Task: estimate the DD-PBE0 on HSE06 geometries result for the B<sub>Si</sub>–C<sub>Si</sub> center in β-Si<sub>3</sub>N<sub>4</sub> (charge +1, spin 1, about Cs symmetry, nucleus: N with 1 B at 1.61 Å and 1 Si at 1.81 Å, with the most spin).
Answer: isotropic ¹⁴N hyperfine coupling a 26.0 MHz, axial ¹⁴N hyperfine coupling b (A∥ = a + 2b) -20.1 MHz, quadrupole coupling eQVzz/h of ¹⁴N -3.27 MHz and net spin on the atom (in its Voronoi cell) 1.547 electrons